{"formula": "monoclinic BaC2S2O6F6 (barium triflate)", "sg": "C2/c, no. 15", "xc": "r2SCAN+rVV10", "rms displacement u_rms of S along [100] at T = 298 K [Å]": 0.140, "b-axis RMS displacement of S at 298 K [Å]": 0.122, "r.m.s. amplitude of thermal vibration of S along the c-axis at T = 298 K [Å]": 0.131, "rms displacement u_rms of O along [100] at T = 298 K [Å]": 0.177, "b-axis RMS displacement of O at 298 K [Å]": 0.147, "r.m.s. amplitude of thermal vibration of O along the c-axis at T = 298 K [Å]": 0.150}
{"formula": "Cs2NaCrF6", "sg": "R-3m", "xc": "r2SCAN+U", "r.m.s. amplitude of thermal vibration of F along the c-axis at T = 298 K [Å]": 0.128, "root-mean-square displacement of fluorine perpendicular to the c axis at 298 K [Å]": 0.127}
{"formula": "KBaPS4", "sg": "Pnma", "xc": "r2SCAN+rVV10", "rms displacement u_rms of P along [100] at T = 298 K [Å]": 0.135, "b-axis RMS displacement of P at 298 K [Å]": 0.109, "r.m.s. amplitude of thermal vibration of P along the c-axis at T = 298 K [Å]": 0.116, "rms displacement u_rms of S along [100] at T = 298 K [Å]": 0.160, "b-axis RMS displacement of S at 298 K [Å]": 0.147, "r.m.s. amplitude of thermal vibration of S along the c-axis at T = 298 K [Å]": 0.140}
{"formula": "α-La2WO6", "xc": "r2SCAN", "rms displacement u_rms of O along [100] at T = 298 K [Å]": 0.099, "b-axis RMS displacement of O at 298 K [Å]": 0.100, "r.m.s. amplitude of thermal vibration of O along the c-axis at T = 298 K [Å]": 0.103}
{"formula": "tetragonal Ag2CdSnTe4", "sg": "I-42m, no. 121", "xc": "r2SCAN+rVV10", "r.m.s. amplitude of thermal vibration of Ag along the c-axis at T = 298 K [Å]": 0.213, "root-mean-square displacement of silver perpendicular to the c axis at 298 K [Å]": 0.195, "r.m.s. amplitude of thermal vibration of Cd along the c-axis at T = 298 K [Å]": 0.173, "root-mean-square displacement of cadmium perpendicular to the c axis at 298 K [Å]": 0.158, "r.m.s. amplitude of thermal vibration of Sn along the c-axis at T = 298 K [Å]": 0.128, "root-mean-square displacement of tin perpendicular to the c axis at 298 K [Å]": 0.126}
{"formula": "monoclinic MgCrF4", "sg": "C2/c, no. 15", "xc": "r2SCAN+U", "rms displacement u_rms of Mg along [100] at T = 298 K [Å]": 0.079, "b-axis RMS displacement of Mg at 298 K [Å]": 0.105, "r.m.s. amplitude of thermal vibration of Mg along the c-axis at T = 298 K [Å]": 0.080, "rms displacement u_rms of Cr along [100] at T = 298 K [Å]": 0.081, "b-axis RMS displacement of Cr at 298 K [Å]": 0.113, "r.m.s. amplitude of thermal vibration of Cr along the c-axis at T = 298 K [Å]": 0.084}
{"formula": "alpha-cristobalite gallium phosphate", "xc": "r2SCAN", "rms displacement u_rms of O along [100] at T = 298 K [Å]": 0.129, "b-axis RMS displacement of O at 298 K [Å]": 0.132, "r.m.s. amplitude of thermal vibration of O along the c-axis at T = 298 K [Å]": 0.115}
{"formula": "orthorhombic ZrO2 (zirconia)", "sg": "Pca21, no. 29", "xc": "r2SCAN", "rms displacement u_rms of Zr along [100] at T = 298 K [Å]": 0.054, "b-axis RMS displacement of Zr at 298 K [Å]": 0.055, "r.m.s. amplitude of thermal vibration of Zr along the c-axis at T = 298 K [Å]": 0.056, "rms displacement u_rms of O along [100] at T = 298 K [Å]": 0.069, "b-axis RMS displacement of O at 298 K [Å]": 0.070, "r.m.s. amplitude of thermal vibration of O along the c-axis at T = 298 K [Å]": 0.074}
{"formula": "monoclinic CuAlTeSe", "sg": "Cc, no. 9", "xc": "r2SCAN", "rms displacement u_rms of Cu along [100] at T = 298 K [Å]": 0.128, "b-axis RMS displacement of Cu at 298 K [Å]": 0.130, "r.m.s. amplitude of thermal vibration of Cu along the c-axis at T = 298 K [Å]": 0.125, "rms displacement u_rms of Al along [100] at T = 298 K [Å]": 0.100, "b-axis RMS displacement of Al at 298 K [Å]": 0.102, "r.m.s. amplitude of thermal vibration of Al along the c-axis at T = 298 K [Å]": 0.099}
{"formula": "tetragonal La4Cu4O4SeS3", "sg": "P4mm, no. 99", "xc": "r2SCAN", "r.m.s. amplitude of thermal vibration of Se along the c-axis at T = 298 K [Å]": 0.096, "root-mean-square displacement of selenium perpendicular to the c axis at 298 K [Å]": 0.089, "r.m.s. amplitude of thermal vibration of S along the c-axis at T = 298 K [Å]": 0.095, "root-mean-square displacement of sulfur perpendicular to the c axis at 298 K [Å]": 0.097}
{"formula": "Ba2TeSe", "sg": "R-3m", "xc": "r2SCAN+rVV10", "r.m.s. amplitude of thermal vibration of Ba along the c-axis at T = 298 K [Å]": 0.109, "root-mean-square displacement of barium perpendicular to the c axis at 298 K [Å]": 0.109, "r.m.s. amplitude of thermal vibration of Te along the c-axis at T = 298 K [Å]": 0.109, "root-mean-square displacement of tellurium perpendicular to the c axis at 298 K [Å]": 0.111, "r.m.s. amplitude of thermal vibration of Se along the c-axis at T = 298 K [Å]": 0.113, "root-mean-square displacement of selenium perpendicular to the c axis at 298 K [Å]": 0.111}
{"formula": "rhombohedral Ba4NdMn3O12", "sg": "R-3m, no. 166", "xc": "r2SCAN+U", "r.m.s. amplitude of thermal vibration of O along the c-axis at T = 298 K [Å]": 0.122, "root-mean-square displacement of oxygen perpendicular to the c axis at 298 K [Å]": 0.110}